DFT results

1. BaTiN2 in P4/nmm: DFT-LDA calculated minimum direct band gap 0.743 eV
2. MgAg2SnS4 in P-42m, -3% biaxial strain in (001), no Poisson relaxation: r²SCAN calculated minimum direct band gap 1.034 eV
3. Ba2RuN2 in I4/mmm: r²SCAN (remark: doubtful: the gap is so narrow that the bands may be crossed or inverted) calculated minimum direct band gap 0.096 eV
4. Al2BAs3 in P3m1, uniaxially strained by +0.5% along [0001]: HSE calculated minimum direct band gap 1.218 eV